DFT results

tetragonal Pd5SnGe2 [I4/mcm, tetragonal] | r2SCAN | shear modulus: 37 GPa | Young's modulus: 102 GPa
orthorhombic Ra2GeO4 [Pnma, orthorhombic] | r2SCAN | shear modulus: 24 GPa | Young's modulus: 64 GPa
trigonal MgMo2N4H2 [P-3m1, trigonal] | r²SCAN+rVV10 | shear modulus: 104 GPa | Young's modulus: 247 GPa
alpha-krypton(II) fluoride [I4/mmm, tetragonal] | r²SCAN+rVV10 | shear modulus: 9 GPa | Young's modulus: 23 GPa
rhombohedral Be2Mn3O8 [R-3m, rhombohedral] | r²SCAN+U | shear modulus: 114 GPa | Young's modulus: 281 GPa
rhombohedral CoAlO3 [R-3, rhombohedral] | r²SCAN+U+rVV10 | shear modulus: 162 GPa | Young's modulus: 405 GPa
orthorhombic RbTlAl2O4 [Pmn21, orthorhombic] | r2SCAN | shear modulus: 41 GPa | Young's modulus: 106 GPa
rhombohedral TiSeS [R3m, rhombohedral] | r²SCAN+rVV10 | shear modulus: 31 GPa | Young's modulus: 77 GPa